Calculated properties

Crystal & Case & Method & Remark & Result \\
\hline
antipolar Pbca ZrO2 (211) slab in vacuum (5 cation layers) & indexed with a = 10.1 Å, b = 5.3 Å, c = 5.1 Å, clean slab biaxially strained by +3% & r2SCAN+rVV10 & not checked against measurements & surface energy γ (mean of both faces, relative to the equally strained crystal) 1.53 J/m^2; E − E_bulk(monoclinic P21/c, unstrained) 551.3 meV per cation; relative energy of the identically strained bulk counterpart (unstrained monoclinic P21/c bulk taken as zero) 89.2 meV per cation; absolute difference in E_vac between the top and bottom surfaces 0.00 eV \\
free-standing (011) slab of monoclinic (P21/c) HfO2 with 8 cation layers & 3 O replaced by NH on each surface per 37 Å² cell & LDA on r2SCAN+rVV10 geometries & not checked against measurements & surface energy γ (mean of both faces, relative to the crystal and free NH3 and H2O at 0 K) 2.92 J/m^2; energy with respect to the bulk monoclinic (P21/c) phase and isolated NH3 and H2O molecules at 0 K 847.8 meV per cation; reaction energy ΔE per replacement of O with NH on the pristine film, consuming NH3 and releasing H2O (negative if favourable) 0.840 eV \\
vacuum-separated Hf0.5Zr0.5O2 (111) slab containing 8 cation planes and constructed from the non-centrosymmetric orthorhombic structure (space group Pca2_1) & P ∥ c, alt. Hf/Zr planes, F⁻ ads. on (+) face, O swapped for F on (−) face, 1 each per 45 Å² & LDA on r2SCAN+rVV10 geometries & not checked against measurements & surface energy γ (mean of both faces, relative to the crystal and free HF and H2O at 0 K) 1.00 J/m^2; energy with respect to the bulk monoclinic (P21/c) phase and isolated HF and H2O molecules at 0 K 219.9 meV per cation; energy of the parent bulk crystal relative to the bulk monoclinic (P21/c) phase 43.3 meV per cation; surface charge-pair formation energy E_f with respect to the clean film (per pair, HF in, H2O out, favorable if negative) -3.890 eV; vacuum level difference between the polar faces (positive minus negative) 0.60 eV \\